Computed values

calcium oxide (100)/hexagonal gallium nitride (11-20) interface by HSE06 (remark: this method missed its lab check) → hole barrier from CaO into GaN -0.66 eV, electron barrier from GaN into CaO 1.44 eV [lab value: the interface of GaN with CaO: valence band offset = 1 eV (GaN's edge is the higher, film, XPS), conduction band offset = 2.5 eV (CaO's edge is the higher, film, XPS)]
Fm-3m MgO(100) on P63mc InN(11-20) by r²SCAN+rVV10 with HSE06 band edges (remark: this method missed its lab check) → hole barrier from MgO into InN -0.94 eV, electron barrier from InN into MgO 5.07 eV [lab value: the interface of MgO with InN: valence band offset = 1.59 eV (in size, MgO(111) on InN, photoemission), conduction band offset = 5.54 eV (in size, MgO(111) on InN, photoemission)]
platinum diphosphide (100)/tetragonal barium titanate (100) interface by r²SCAN+rVV10 with HSE06 band edges → hole barrier from PtP2 into BaTiO3 2.44 eV, electron barrier from BaTiO3 into PtP2 0.92 eV
iron(II) fluoride (110)/silica(100) [P41212] interface by r²SCAN+rVV10 with HSE06 band edges → hole barrier from FeF2 into SiO2 3.22 eV, electron barrier from SiO2 into FeF2 -0.63 eV
magnesium stannide (110)/copper tantalum telluride (110) interface by r²SCAN+rVV10 with HSE06 band edges → hole barrier from Mg2Sn into Cu3TaTe4 1.15 eV, electron barrier from Cu3TaTe4 into Mg2Sn -0.44 eV
yttrium iodide (0001)/xenon tetrafluoride (100) interface by r²SCAN+rVV10 with HSE06 band edges → hole barrier from YI3 into XeF4 2.93 eV, electron barrier from XeF4 into YI3 1.66 eV
Immm LiC(011) on P4mm BaTiO3(100) by r²SCAN+rVV10 with HSE06 band edges → hole barrier from LiC into BaTiO3 0.35 eV, electron barrier from BaTiO3 into LiC 1.70 eV
Pnnm FeP2(010) on P63mc CdSe(10-10) by r²SCAN+rVV10 with HSE06 band edges → hole barrier from FeP2 into CdSe 0.22 eV, electron barrier from CdSe into FeP2 0.38 eV
lanthanum chromite (001)/silicon carbide (110) [F-43m] interface by r²SCAN+rVV10 with HSE06 band edges → hole barrier from LaCrO3 into SiC -1.67 eV, electron barrier from SiC into LaCrO3 0.51 eV
cadmium silicon arsenide (110)/CaCd2P2(10-11) interface by r²SCAN+rVV10 with HSE06 band edges → hole barrier from CdSiAs2 into CaCd2P2 -0.13 eV, electron barrier from CaCd2P2 into CdSiAs2 -0.30 eV
lanthanum phosphide (100)/orthorhombic strontium zirconate (010) interface by r²SCAN+rVV10 with HSE06 band edges → hole barrier from LaP into SrZrO3 4.17 eV, electron barrier from SrZrO3 into LaP -1.06 eV
tetragonal barium titanate (110)/cadmium diphosphide (100) interface by r²SCAN+rVV10 with HSE06 band edges → hole barrier from BaTiO3 into CdP2 -2.46 eV, electron barrier from CdP2 into BaTiO3 -1.29 eV
ScAl3N4(010) [wurtzite (11-20)]/zinc germanium nitride (010) interface by r²SCAN+rVV10 with HSE06 band edges → hole barrier from ScAl3N4 into ZnGeN2 -0.72 eV, electron barrier from ZnGeN2 into ScAl3N4 1.05 eV
6H SiC(0001)B on Imma MgB7(001) by r²SCAN+rVV10 with HSE06 band edges → hole barrier from SiC into MgB7 -0.21 eV, electron barrier from MgB7 into SiC 0.55 eV
F-43m GaN(110) on Fdd2 Ba3P4(100) by r²SCAN+rVV10 with HSE06 band edges → hole barrier from GaN into Ba3P4 -1.62 eV, electron barrier from Ba3P4 into GaN 0.32 eV
indium arsenide (100)/AlInAs2(001) [zincblende (100)] interface, coincidence cell 4 by r²SCAN+rVV10 with HSE06 band edges (remark: not checked against measurements) → hole barrier from InAs into AlInAs2 0.18 eV, electron barrier from AlInAs2 into InAs -0.92 eV
P21/c GeS2(001) on I222 Ag2BaSnS4(010) by r²SCAN+rVV10 with HSE06 band edges → hole barrier from GeS2 into Ag2BaSnS4 -1.88 eV, electron barrier from Ag2BaSnS4 into GeS2 0.26 eV
cubic cadmium sulfide (110)/indium phosphide (110) interface by HSE06 → hole barrier from CdS into InP -0.90 eV [lab value: the interface of InP with CdS: valence band offset = 0.77 eV (InP's edge is the higher, (110) face, crystalline CdS on InP(110), photoemission)]
nickel oxide (100)/germanium(100) interface by r²SCAN+rVV10 with HSE06 band edges → hole barrier from NiO into Ge -1.65 eV, electron barrier from Ge into NiO 2.31 eV
strontium sulfide (100)/aluminum arsenide (100) interface by r²SCAN+rVV10 with HSE06 band edges → hole barrier from SrS into AlAs -1.68 eV, electron barrier from AlAs into SrS -0.24 eV
P42/mnm TiO2(110) on Cccm SrGa2Te4(010) by r²SCAN+rVV10 with HSE06 band edges → hole barrier from TiO2 into SrGa2Te4 -2.97 eV, electron barrier from SrGa2Te4 into TiO2 -0.44 eV
Amm2 BaTiO3(100) on Fd-3m MgAl2O4(100) by r²SCAN+rVV10 with HSE06 band edges → hole barrier from BaTiO3 into MgAl2O4 1.70 eV, electron barrier from MgAl2O4 into BaTiO3 -2.06 eV
AlInP2(001) [zincblende (100)]/zinc germanium arsenide (100) interface, coincidence cell 3 by HSE06 (remark: not checked against measurements) → hole barrier from AlInP2 into ZnGeAs2 -0.71 eV, electron barrier from ZnGeAs2 into AlInP2 0.43 eV
Ba3P2O8(0001)/hexagonal molybdenum disulfide (0001) interface by r²SCAN+rVV10 with HSE06 band edges → hole barrier from Ba3P2O8 into MoS2 0.11 eV, electron barrier from MoS2 into Ba3P2O8 5.72 eV
potassium nickel trifluoride (100)/aluminum phosphide (100) interface by r²SCAN+rVV10 with HSE06 band edges → hole barrier from KNiF3 into AlP -1.88 eV, electron barrier from AlP into KNiF3 2.10 eV
Pbca HfO2(001) on Fm-3m Tl2PtCl6(100) by r²SCAN+rVV10 with HSE06 band edges → hole barrier from HfO2 into Tl2PtCl6 -1.55 eV, electron barrier from Tl2PtCl6 into HfO2 1.90 eV
HgCdTe2(001) [zincblende (100)]/tetracalcium trialuminate (100) interface by r²SCAN+rVV10 with HSE06 band edges → hole barrier from HgCdTe2 into Ca4Al6O13 2.05 eV, electron barrier from Ca4Al6O13 into HgCdTe2 -3.11 eV
P-43m Cu3VS4(100) on R-3m KPrO2(10-14) by r²SCAN+rVV10 with HSE06 band edges (remark: 4f levels left out) → hole barrier from Cu3VS4 into KPrO2 0.65 eV, electron barrier from KPrO2 into Cu3VS4 -2.37 eV
silver indium sulfide (110)/copper gallium diselenide (110) interface by r²SCAN+rVV10 with dielectric-dependent hybrid r²SCAN band edges (remark: not checked against measurements) → hole barrier from AgInS2 into CuGaSe2 -0.85 eV, electron barrier from CuGaSe2 into AgInS2 -0.41 eV
cubic germanium telluride (110)/PbTi3O7(100) interface by r²SCAN+rVV10 with HSE06 band edges → hole barrier from GeTe into PbTi3O7 2.23 eV, electron barrier from PbTi3O7 into GeTe -0.77 eV
gallium antimonide (100)/InGaAs2(001) [zincblende (100)] interface, coincidence cell 4 by r²SCAN+rVV10 with dielectric-dependent hybrid r²SCAN band edges (remark: not checked against measurements) → hole barrier from GaSb into InGaAs2 0.54 eV, electron barrier from InGaAs2 into GaSb 0.52 eV
copper(I) bromide (100)/zinc germanium arsenide (100) interface, coincidence cell 2 by r²SCAN+rVV10 with dielectric-dependent hybrid r²SCAN band edges (remark: not checked against measurements) → hole barrier from CuBr into ZnGeAs2 -0.59 eV, electron barrier from ZnGeAs2 into CuBr 1.11 eV